We ran harmonic transition-state theory on RPBE//rev-vdW-DF2 on Si–H bond scission in adsorbed SiH on Mo(110) with a Si precoverage of 14.3 × 10^14 cm⁻² (1.12 nm² cell) (remark: the surface itself rearranges; the layer rearranges into a higher form than its reference, and a lower one may exist) and found that its base-10 logarithm of the per-site reverse rate constant in s⁻¹ at 300 °C and unit coverages is 7.9.